{"compound": "GeS2", "space_group": "P42/nmc", "system": "at 1 GPa", "method": "rVV10", "hole mass (harmonic mean over directions) [m_e]": 1.260}
{"compound": "HAlTeO5", "space_group": "C2/c, monoclinic", "method": "MACE-MPA-0 (machine-learned potential)", "bulk modulus [GPa]": 65}
{"compound": "LaTa2Fe3", "space_group": "P4/mmm, tetragonal", "system": "opposite spins on successive (100) layers", "method": "BEEF-vdW", "net magnetic moment [μB per atom]": 0.00}
{"compound": "AgMnS2", "space_group": "P63/mmc, hexagonal", "method": "MACE-MPA-0 (machine-learned potential)", "formation energy [eV per atom]": -0.41}
{"compound": "NbMo", "space_group": "Pm-3m", "method": "DFT-LDA", "remark": "without LO-TO splitting", "highest zone-center phonon frequency [cm⁻¹]": 259}
{"compound": "WMoP2As2", "space_group": "Cm", "system": "+2.25% biaxial strain in the (010) plane, other dimensions held", "method": "DFT (r2SCAN)", "calculated band gap [eV]": 0.00}
{"compound": "MgBe3Po4", "space_group": "P-43m", "method": "PET-MAD-S 1.6+D3(BJ) (machine-learned potential)", "formation energy [eV per atom]": -0.20}
{"compound": "PbMgS2", "space_group": "I-42d, tetragonal", "method": "SCAN+rVV10", "calculated band gap [eV]": 1.28}
{"compound": "BaSrFe4O8", "space_group": "P-31m, trigonal", "method": "BEEF-vdW", "remark": "not the ground state", "net magnetic moment [μB per atom]": 1.43}
{"compound": "Pb2CdSn3S6", "space_group": "C2/m, monoclinic", "system": "uniaxial strain ε = -2% along [100]", "method": "DFT (PBEsol)", "energy relative to the unstrained cell [meV/atom]": 2.937, "uniaxial stress, positive in tension [GPa]": -1.924}
{"compound": "BaCuTe2", "space_group": "P4/nmm, tetragonal", "system": "+0.5% equibiaxial strain in (001)", "method": "DFT (r2SCAN)", "volume [Å³ per atom]": 31.3}
{"compound": "InAu2Sb", "space_group": "P4/mmm, tetragonal", "method": "rSCAN", "density of states within about 0.2 eV of the Fermi level [states/eV per atom]": 0.374, "mean Fermi velocity [10⁵ m/s]": 11.07}
{"compound": "Ti2W5", "space_group": "C2/m, monoclinic", "method": "DFT (PBEsol)", "elastic Debye temperature [K]": 334.0}
{"compound": "Ba2RuZnO6", "space_group": "I4/mmm, tetragonal", "system": "using the Sr2RuZnO6 cell parameters", "method": "DFT (r2SCAN)", "mean distance to the nearest neighbour [Å]": 2.083, "mean distance from the Ba site to its 12 nearest neighbours [Å]": 2.786}
{"compound": "Nb2V2B3", "space_group": "C2/m, monoclinic", "method": "HSE12s+SOC", "density of states within about 0.2 eV of the Fermi level [states/eV per atom]": 0.279}
{"compound": "Al4Ir3RhCo2", "space_group": "Amm2", "method": "DFT (PBEsol)", "density [g/cm³]": 11.84, "mean distance to the nearest neighbour [Å]": 2.481, "lattice constant a [Å]": 4.058, "lattice constant b [Å]": 4.057, "lattice constant c [Å]": 15.43, "mean distance from the Al site to its 12 nearest neighbours [Å]": 2.610}